Simulation summary

* an O vacancy with added 2 F near the interface of amorphous HfO2 on amorphous In3GaZn2O8, 0.1 Å into the amorphous HfO2 from interface 1: HISS (remark: one site in one model; shallow levels aren't counted) stable charge with the Fermi level at the VBM of amorphous In3GaZn2O8 1 e, stable charge with the Fermi level at the CBM of amorphous In3GaZn2O8 0.00 e